Calculated properties

Formula  Symmetry  Method  Mean electron mass [electron masses]
HfZrSiN$_4$  I2$_1$2$_1$2$_1$  GGA-PBEsol  0.53